Calculated properties

Q: What does PBEsol give for In₂Al₃P₂Sb₃ (#160)?
A: The calculated energy band gap is 0.00 eV.

Task: estimate the LDA result for LaCu2AsP (Cmmm).
Answer: calculated energy band gap 0.00 eV

Q: What does HSE06 give for ScAuSnS₃ (#63)?
A: The calculated energy band gap is 1.03 eV.

Task: estimate the HSE06 result for InAlPAs (#109).
Answer: calculated energy band gap 0.00 eV